At the SCAN level, AgBiPb in P63mc, #186 shows a density of states within about 0.2 eV of the Fermi level of 0.259 states/eV per atom. According to PET-OMAD-S (machine-learned potential), chromium tetraboride in Immm, #71 has a lowest optical phonon at the zone centre (negative if imaginary) of 436.9 cm⁻¹.